Computed values

Na3Mg2MoO6 (C2/m); r2SCAN+U; distance to the next valence band of its spin: 1.58 eV
YPSe2S2 (P-1); r2SCAN+rVV10 shifted to the HSE06 gap; refractive index at 589 nm (at 35° from c): 2.44; refractive index at 589 nm (at 32° from b): 2.56; refractive index at 589 nm (at 11° from a): 2.67
Ca2Ni6SiB (R-3m); DFT-r2SCAN; unscreened plasma energy of free electrons: 2.50 eV; least unscreened plasma energy over polarisations: 2.33 eV; lowest plasmon: 13.04 eV; plasmonic quality −ε1/ε2 at 633 nm: 0.39; sunlight absorbed by an opaque piece: 38 %; daylight through a 10 nm film: 30 %
C10H18O6 (P2_1/c); r2SCAN+rVV10; volume: 7.3 Å³ per atom
Pd4Cu5Au (P4/mmm); DFT-r2SCAN; interband ε2 (0.5 eV): 28; interband ε2 (0.75 eV): 36; interband ε2 (1 eV): 29; interband ε2 (1.25 eV): 31; interband ε2 (1.5 eV): 27; interband ε2 (2 eV): 17
Ru2NbSn (I4/mmm); DFT-r2SCAN; interband ε2 (0.5 eV): 4.9; interband ε2 (0.75 eV): 6.2; interband ε2 (1 eV): 9.8; interband ε2 (1.25 eV): 11; interband ε2 (1.5 eV): 19; interband ε2 (2 eV): 25
NiMn2Te4 (Fd-3m); DFT-r2SCAN; log moment slope with log volume: 0.96; hydrostatic bulk modulus: 51.4 GPa
In (Fmmm); DFT-r2SCAN; reflectance (450 nm): 87 %; reflectance (550 nm): 84 %; reflectance (633 nm): 85 %; reflectance (650 nm): 86 %
TiTaMn4 (F-43m); DFT-r2SCAN; log moment slope with log volume: 2.77; hydrostatic bulk modulus: 129 GPa
La6SeBr8 (R-3); r2SCAN+rVV10; theoretical band gap: 0.00 eV
V2W5Cr (Pbam); DFT-r2SCAN; quadrupole coupling size (Cr): 4.37 MHz; highest NQR line (Cr): 2.29 MHz
PuPt (Cmcm); DFT-r2SCAN; mean Bader basin volume (Pu): 20.9 Å³; mean Bader basin volume (Pt): 25.4 Å³
BaSr2As (R3m); r2SCAN+rVV10; bulk modulus: 15 GPa
Sr2RhAu3Ge4 (P-4m2); DFT-r2SCAN; states at the Fermi level: 0.46 per eV per atom
NaPuBe2H8 (P-3); DFT-HSE06; theoretical least direct gap: 1.99 eV
RbCeTeS (R3m); DFT-HSE06; theoretical least direct gap: 2.44 eV